DFT results

compound & space group & system & method & mean atomic volume [Å3/atom] \\
\hline
Cs3Au2Br & P4/mmm & - & r²SCAN & 39.6 \\
orthorhombic Pb2 S2 Se2 Ti1 & Fmm2 & - & HSE & 30.8 \\
orthorhombic Cd1 Mg6 O7 & Immm & - & r²SCAN & 9.9 \\
K2CdSnS4 & C2 & +0.8% uniaxial strain along [010] & r²SCAN & 28.7 \\